Calculated properties

Task: estimate the ωB97M-V//r2SCAN+rVV10 result for the reaction CH3* + H* → CH4(g) (recombinative desorption) at two bonded surface atoms (Ga-CH3 and P-H) on otherwise clean GaAs(110) surface (1.35 nm² cell) (remark: not checked against measurements).
Answer: reaction energy with products at infinite separation 0.24 eV, reaction energy ΔE before by-product desorption, products adsorbed 0.02 eV and energy of desorption of the gaseous product 0.22 eV

Q: What does rev-vdW-DF2 on r2SCAN+rVV10 geometries give for the reaction Se-Se + HCl → Se-Cl + H-Se of one molecule with one Se-Se bond in GeSe2 in non-crystalline form (at one 2.34 Å bond picked for a low transition state and for a low product, with the attacked Se bonded to 1 Se and 1 Ge, and the leaving Se to 1 Se and 1 Ge at an angle of 101° to the bond) (remark: the same calculation in r2SCAN+rVV10 missed its lab check on reaction energies; a learned potential made the glass; the attacked bond doesn't fully break; counted from a lower form of the glass)?
A: The reaction energy relative to the gas-phase molecule and the pristine glass (negative = exothermic) is 0.11 eV.